DFT results

HSE06 hybrid DFT predicts that Cu2CrS4 (P-42m) (remark: doubtful: it includes the strain energy of another functional's geometry) has a ΔH_f of -0.24 eV/atom.
HSE06 hybrid DFT gives a neutral vacancy on the Ta sublattice (site 2 of 3) in ZrTa5Mo6 (C2/m) (periodic cell with 24 atoms) a density of states N(E) averaged over approximately E_F ± 0.4 eV of 0.783 states/eV per atom.
HSE06 hybrid DFT gives substitutional Zr on the Hf site in Hf4Ir3Cu (I4/mmm) (Zr doping level: 25%) a density of states N(E) averaged over approximately E_F ± 0.4 eV of 0.423 states/eV per atom.
HSE06 hybrid DFT predicts that Nb substituting for Zr in ZrPdAs (P31m) (1 in 9) has a density of states N(E) averaged over approximately E_F ± 0.4 eV of 0.453 states/eV per atom.